At the r²SCAN level, the point defect Va_Ca in fluorite CaF2 (spin state with total moment 0 μB for defect charge 0 and 1 μB for defect charge -1) (remark: one vibration describes it poorly; from an extrapolated curve; such values missed their lab check) shows a Huang–Rhys factor S for relaxation in charge state 0 from the geometry of charge state -1 of 36.

According to DD-PBE0 on HSE06 geometries, the (Va_Si–P_Si) defect complex in 3C-SiC [F-43m] (3C polytype, charge -1, spin 1, about Cs symmetry, nucleus: Si with 4 C at 1.83 to 1.91 Å, 3.66 Å from the atom with the most spin, mean of 2 alike) (remark: the isotropic part lacks core polarization) has an isotropic HFCC of ²⁹Si of 9.86 MHz and an A_dip(²⁹Si) (A∥ = A_iso + 2A_dip) of -0.44 MHz.

At the r2SCAN molecular dynamics level, one impact of a neutral 25 eV Ar atom on HF-treated α-cristobalite SiO2(101), 4.9 single silanols and 2.5 added HF per nm² (polar angle 0°, aim 0.1 Å from highest Si, trajectory clearing F at 0.4 Å above the top by 0.65 Å and Si at 1.1 Å below the top by 0.10 Å, T_slab = 0 K, at F_max on the projectile) (remark: one trajectory, not a mean) shows an instantaneous force on the projectile of 26.5 eV/Å, a r_NN(projectile–F) of 1.61 Å and a height of the topmost host atom minus that of the projectile of -1.54 Å.

At the optB88-vdW//rev-vdW-DF2 level, the reaction Hf(NH)I4* + H* → Hf(NH)I3* + HI* on Hf/N-terminated HfN(100) (remark: the same calculation in rev-vdW-DF2 missed its lab check; a much lower path may exist; the path's real top is probably higher; only an estimate, as no saddle converged; a reactant or product has no intact minimum) shows an activation energy relative to the separately adsorbed reactants of 2.25 eV.